Computed values

Pb2HgZnTe4 in Pmm2 / B1WC / average volume per atom: 38 Å3/atom